Calculated properties

r2SCAN ΔSCF on r2SCAN+rVV10 geometries predicts that a Cl atom (bonded to Hf of the surface) of reacted GeCl4 (split into Cl3Ge (on O) and Cl (on Hf)) on amorphous HfO2 with 6.7 OH per nm² (coverage 0.84 per nm²) (remark: its lab check passed, but had no case like this; one small patch, and a learned potential made the glass; other products may be lower) has a Cl 2p3/2 BE (vs. E_vac of the adsorbate-free surface, one-point calibration to experiment) of 202.76 eV.